Calculated properties

| formula | space group | case | functional | remark | result | observed |
|---|---|---|---|---|---|---|
| wurtzite CdTe | P63mc, No. 186 | -3% biaxial strain in the (0001) plane | Stillinger-Weber (force field) | - | strain energy Es 11.66 meV/atom; average in-plane normal stress (+ tensile, − compressive) -1.871 GPa | - |
| GeSiO4 | P63mc | at 10 GPa | PET-OMAD-S (machine-learned potential) | - | atomic volume 17.7 Å^3/atom | - |
| Sc4CuAgAl2 | P4/mmm, No. 123 | +1% biaxial strain in the (001) plane | MACE-MPA-0 (machine-learned potential) | - | atomic volume 19.6 Å^3/atom | - |
| SrCaCr2Bi4 | P4mm, No. 99 | - | SevenNet-0 (machine-learned potential) | not the ground state | atomic volume 29.2 Å^3/atom | - |
| CoNi3Cu2Sn2 | Pm | +1.6% biaxial strain in the (010) plane | MACE-MPA-0 (machine-learned potential) | - | strain energy Es 4.745 meV/atom; average in-plane normal stress (+ tensile, − compressive) 3.413 GPa | - |
| 8H-SiC | P63mc, No. 186 | -0.5% uniaxial strain along [1-100] | GGA-PBE | - | a-axis lattice constant 3.084 Å; unit cell dimension c 20.25 Å; ρ 3.183 g cm⁻³; average nearest-neighbor distance ⟨dNN⟩ 1.890 Å; shortest C–X distance (X in the first shell) 1.889 Å; longest C–neighbour distance in the first coordination sphere 1.903 Å | unstrained SiC (8H, P63mc): a = 3.079, c = 20.147 Å; unstrained SiC (phase not stated): density = 3.21 g/cm³ (300 K) |
| In6AlAs7 | I-4m2, No. 119 | - | r²SCAN+rVV10 | - | electron band mass 0.03 m0 | - |
| In6P3As2Sb | P3m1, No. 156 | - | GGA-PBEsol | - | a-axis lattice constant 4.280 Å; unit cell dimension c 21.04 Å; ρ 5.241 g cm⁻³; average nearest-neighbor distance ⟨dNN⟩ 2.588 Å; shortest P–X distance (X in the first shell) 2.533 Å; longest P–neighbour distance in the first coordination sphere 2.593 Å | - |